Calculated properties

a-Ga-Zn-O (cation ratio Ga:Zn = 1:2), O atom (bonded to 2 Ga and 2 Zn; 3.18 Å from the defect) at an O vacancy holding two H (charge +2; as one H on metal and a hydroxyl; the missing O was bonded to 2 Ga and 1 Zn; nearest metals Ga at 1.8 Å, Ga at 1.9 Å, Zn at 2.3 Å, Zn at 2.7 Å and Zn at 3.6 Å)
functional: LAK on r2SCAN geometries
remark: such values missed their lab check; a learned potential made the glass
quadrupole coupling C_Q of ¹⁷O: -1.25 MHz

amorphous In-Ga oxide (In:Ga = 1:1), O atom (bonded to 2 In and 1 Ga; 3.33 Å from the defect) at an O vacancy (charge 0; the missing O was bonded to 2 In and 1 Ga; nearest metals Ga at 1.5 Å, In at 1.7 Å, In at 2.7 Å, Ga at 3.1 Å and Ga at 3.2 Å)
functional: HSE06 on r2SCAN geometries
remark: such values missed their lab check; a learned potential made the glass
quadrupole coupling C_Q of ¹⁷O: -3.05 MHz

non-crystalline In–Ga–Zn oxide with [In]:[Ga]:[Zn] = 1:3:2, O atom (bonded to 1 In, 1 Ga and 2 Zn at 1.89 to 2.24 Å), sample 3, generated by quenching, no defect introduced
functional: LAK on r2SCAN geometries
remark: such values missed their lab check; a learned potential made the glass
quadrupole coupling C_Q of ¹⁷O: -2.28 MHz

non-crystalline In–Ga–Zn oxide with [In]:[Ga]:[Zn] = 1:3:6, O atom (bonded to 1 Ga and 2 Zn; 3.01 Å from the defect) at an O vacancy (charge +2; the missing O was bonded to 1 Ga and 3 Zn; nearest metals Ga at 2.1 Å, Zn at 2.4 Å, Zn at 2.4 Å, Zn at 2.6 Å and Zn at 2.9 Å)
functional: r²SCAN
remark: such values missed their lab check; a learned potential made the glass; includes a lasting rearrangement of the glass
quadrupole coupling C_Q of ¹⁷O: 4.85 MHz
field-gradient asymmetry η: 0.47

InGaZnO4 in the amorphous state, O atom (bonded to 2 In, 1 Ga and 1 Zn; 3.82 Å from the defect) at an O vacancy (charge 0; the missing O was bonded to 2 In, 1 Ga and 1 Zn; nearest metals In at 2.1 Å, Zn at 2.2 Å, In at 2.3 Å, Ga at 2.4 Å and Zn at 3.3 Å)
functional: r²SCAN
remark: such values missed their lab check; a learned potential made the glass
quadrupole coupling C_Q of ¹⁷O: 1.58 MHz
field-gradient asymmetry η: 0.10

amorphous Ga2O3, O atom (bonded to 3 Ga; 2.84 Å from the defect) at interstitial H (charge -1; as H on metal; nearest metals Ga at 1.6 Å, Ga at 2.1 Å, Ga at 2.8 Å, Ga at 2.8 Å and Ga at 3.5 Å)
functional: LAK on r2SCAN geometries
remark: such values missed their lab check; a learned potential made the glass; usually not the lowest form at this charge
quadrupole coupling C_Q of ¹⁷O: 4.78 MHz

a-In-Zn-O (cation ratio In:Zn = 2:1), O atom (bonded to 2 In and 2 Zn; 3.73 Å from the defect) at interstitial H (charge +1; as a hydroxyl; nearest metals Zn at 2.3 Å, In at 2.6 Å, In at 2.6 Å, Zn at 2.6 Å and In at 2.9 Å)
functional: LAK on r2SCAN geometries
remark: such values missed their lab check; a learned potential made the glass
quadrupole coupling C_Q of ¹⁷O: -2.97 MHz

non-crystalline In–Ga–Zn oxide with [In]:[Ga]:[Zn] = 1:1:2, O atom (bonded to 1 Ga and 2 Zn; 2.98 Å from the defect) at an O vacancy holding one H (charge +1; as H on metal; the missing O was bonded to 2 Ga and 1 Zn; nearest metals Ga at 1.8 Å, Ga at 2.1 Å, Ga at 3.2 Å, Zn at 3.4 Å and Zn at 3.4 Å)
functional: HSE06 on r2SCAN geometries
remark: such values missed their lab check; a learned potential made the glass; includes a lasting rearrangement of the glass; the sign means little, as η is near 1
quadrupole coupling C_Q of ¹⁷O: -4.58 MHz

amorphous In-Zn oxide (In:Zn = 1:3), O atom (bonded to 1 In and 3 Zn at 1.95 to 2.17 Å), defect-free, quenched sample 1
functional: r2SCAN with semicore states
remark: such values missed their lab check; a learned potential made the glass
quadrupole coupling C_Q of ¹⁷O: -1.32 MHz

non-crystalline In–Ga–Zn oxide with [In]:[Ga]:[Zn] = 5:1:3, O atom (bonded to 3 In; 3.34 Å from the defect) at an O vacancy (charge 0; the missing O was bonded to 4 In; nearest metals In at 1.7 Å, In at 1.9 Å, In at 2.1 Å, In at 2.6 Å and Zn at 3.2 Å)
functional: r²SCAN
remark: such values missed their lab check; a learned potential made the glass; it may ionize in a larger cell
quadrupole coupling C_Q of ¹⁷O: 3.99 MHz
field-gradient asymmetry η: 0.66

amorphous In-Zn oxide (In:Zn = 1:5), O atom (bonded to 1 In and 3 Zn; 3.42 Å from the defect) at interstitial H (charge +1; as a hydroxyl; nearest metals Zn at 2.4 Å, Zn at 2.4 Å, Zn at 2.6 Å, Zn at 2.7 Å and Zn at 2.7 Å)
functional: HSE06 on r2SCAN geometries
remark: such values missed their lab check; a learned potential made the glass
quadrupole coupling C_Q of ¹⁷O: -1.58 MHz

non-crystalline In–Ga–Zn oxide with [In]:[Ga]:[Zn] = 2:1:1, O atom (bonded to 2 Ga and 2 Zn; 2.72 Å from the defect) at an O vacancy holding two H (charge +2; as one H on metal and a hydroxyl; the missing O was bonded to 1 In, 1 Ga and 2 Zn; nearest metals In at 1.8 Å, Zn at 2.0 Å, Zn at 2.2 Å, Ga at 2.4 Å and Zn at 3.6 Å)
functional: HSE06 on r2SCAN geometries
remark: such values missed their lab check; a learned potential made the glass
quadrupole coupling C_Q of ¹⁷O: 4.11 MHz

a-In-Zn-O (cation ratio In:Zn = 5:1), O atom (bonded to 4 In; 3.98 Å from the defect) at an O vacancy (charge 0; the missing O was bonded to 3 In; nearest metals In at 1.9 Å, In at 2.5 Å, In at 2.5 Å, In at 3.1 Å and In at 3.3 Å)
functional: LAK on r2SCAN geometries
remark: such values missed their lab check; a learned potential made the glass; it may ionize in a larger cell
quadrupole coupling C_Q of ¹⁷O: -1.39 MHz

In2O3 in the amorphous state, O atom (bonded to 4 In; 3.42 Å from the defect) at interstitial H (charge +1; as a hydroxyl; nearest metals In at 2.6 Å, In at 2.6 Å, In at 2.8 Å, In at 2.8 Å and In at 3.5 Å)
functional: r²SCAN
remark: such values missed their lab check; a learned potential made the glass
quadrupole coupling C_Q of ¹⁷O: -1.97 MHz
field-gradient asymmetry η: 0.32

non-crystalline In–Ga–Zn oxide with [In]:[Ga]:[Zn] = 2:2:1, O atom (bonded to 2 In, 1 Ga and 1 Zn; 2.77 Å from the defect) at interstitial H (charge -1; as H on metal; nearest metals In at 1.8 Å, In at 2.0 Å, Ga at 2.8 Å, In at 3.1 Å and Zn at 3.2 Å)
functional: LAK on r2SCAN geometries
remark: such values missed their lab check; a learned potential made the glass; usually not the lowest form at this charge
quadrupole coupling C_Q of ¹⁷O: 3.09 MHz

amorphous In-Ga-Zn oxide (In:Ga:Zn = 3:1:2), O atom (bonded to 2 In and 1 Ga; 2.97 Å from the defect) at an O vacancy holding one H (charge +1; as H on metal; the missing O was bonded to 2 In and 1 Ga; nearest metals In at 2.0 Å, In at 2.4 Å, Ga at 2.4 Å, Ga at 3.2 Å and Zn at 3.5 Å)
functional: HSE06 on r2SCAN geometries
remark: such values missed their lab check; a learned potential made the glass
quadrupole coupling C_Q of ¹⁷O: 6.49 MHz

a-In-Zn-O (cation ratio In:Zn = 1:2), O atom (bonded to 1 In and 3 Zn; 2.99 Å from the defect) at interstitial H (charge -1; as a hydroxyl; nearest metals Zn at 2.5 Å, Zn at 2.5 Å, Zn at 2.6 Å, Zn at 2.6 Å and In at 2.7 Å)
functional: r²SCAN
remark: such values missed their lab check; a learned potential made the glass; it may ionize in a larger cell; metals trap two of the electrons, and in HSE06 such forms are almost never as stable as charge +1
quadrupole coupling C_Q of ¹⁷O: -1.61 MHz
field-gradient asymmetry η: 0.61

non-crystalline In–Ga–Zn oxide with [In]:[Ga]:[Zn] = 5:1:6, O atom (bonded to 1 Ga and 2 Zn; 3.49 Å from the defect) at interstitial H (charge +1; as a hydroxyl; nearest metals Zn at 2.6 Å, In at 2.7 Å, In at 2.7 Å, In at 2.9 Å and Zn at 2.9 Å)
functional: LAK on r2SCAN geometries
remark: such values missed their lab check; a learned potential made the glass; the sign means little, as η is near 1
quadrupole coupling C_Q of ¹⁷O: -4.83 MHz

amorphous In-Ga oxide (In:Ga = 3:1), O atom (bonded to 2 In and 1 Ga; to 3 In and 1 Ga without the defect; 2.83 Å from the defect) at interstitial H (charge -1; as H on metal; nearest metals In at 1.9 Å, In at 2.0 Å, Ga at 2.8 Å, Ga at 3.2 Å and In at 3.4 Å)
functional: HSE06 on r2SCAN geometries
remark: such values missed their lab check; a learned potential made the glass; usually not the lowest form at this charge
quadrupole coupling C_Q of ¹⁷O: 5.61 MHz

a-In-Ga-O (cation ratio In:Ga = 1:2), O atom (bonded to 2 In and 2 Ga; 3.70 Å from the defect) at an O vacancy (charge +2; the missing O was bonded to 1 In and 2 Ga; nearest metals Ga at 2.1 Å, In at 2.1 Å, Ga at 2.2 Å, Ga at 2.6 Å and Ga at 3.4 Å)
functional: r²SCAN
remark: such values missed their lab check; a learned potential made the glass; includes a lasting rearrangement of the glass; the sign means little, as η is near 1
quadrupole coupling C_Q of ¹⁷O: -1.53 MHz
field-gradient asymmetry η: 0.91

a-In-Ga-O (cation ratio In:Ga = 1:5), O atom (bonded to 1 In and 2 Ga; 3.73 Å from the defect) at interstitial H (charge -1; as H on metal; nearest metals Ga at 1.5 Å, Ga at 2.8 Å, Ga at 3.1 Å, Ga at 3.3 Å and In at 3.4 Å)
functional: LAK on r2SCAN geometries
remark: such values missed their lab check; a learned potential made the glass; usually not the lowest form at this charge
quadrupole coupling C_Q of ¹⁷O: 5.88 MHz

non-crystalline In–Ga–Zn oxide with [In]:[Ga]:[Zn] = 3:1:1, O atom (bonded to 3 In at 2.04 to 2.08 Å), sample 1, generated by quenching, no defect introduced
functional: r2SCAN with semicore states
remark: such values missed their lab check; a learned potential made the glass
quadrupole coupling C_Q of ¹⁷O: 4.03 MHz

a-Ga-Zn-O (cation ratio Ga:Zn = 1:5), O atom (of a hydroxyl; neighbours Ga at 1.92 Å (which has 4 O), Zn at 2.01 Å (4 O); H at 0.985 Å; 0.99 Å from the defect) at interstitial H (charge -1; as a hydroxyl; nearest metals Ga at 2.4 Å, Zn at 2.5 Å, Zn at 2.5 Å, Zn at 2.6 Å and Zn at 3.0 Å)
functional: r²SCAN
remark: such values missed their lab check; a learned potential made the glass; it may ionize in a larger cell; metals trap two of the electrons, and in HSE06 such forms are almost never as stable as charge +1; includes a lasting rearrangement of the glass
quadrupole coupling C_Q of ¹⁷O: -5.09 MHz
field-gradient asymmetry η: 0.64

non-crystalline In–Ga–Zn oxide with [In]:[Ga]:[Zn] = 10:1:1, O atom (bonded to 2 In and 2 Zn; 2.55 Å from the defect) at interstitial H (charge -1; as a hydroxyl; nearest metals In at 2.5 Å, In at 2.6 Å, In at 2.8 Å, In at 2.8 Å and Zn at 3.4 Å)
functional: LAK on r2SCAN geometries
remark: such values missed their lab check; a learned potential made the glass; it may ionize in a larger cell; metals trap two of the electrons, and in HSE06 such forms are almost never as stable as charge +1
quadrupole coupling C_Q of ¹⁷O: 1.64 MHz